Computed values

| crystal | symmetry | experiment | method | conduction-band effective mass [mₑ] |
|---|---|---|---|---|
| O<sub>2</sub>Si | Pna2<sub>1</sub> | O2Si (amorphous): electron mass = 0.5 m_e (film, tunnelling effective mass, thermally grown thin oxide, Fowler-Nordheim tunnelling) | SCAN | 0.54 |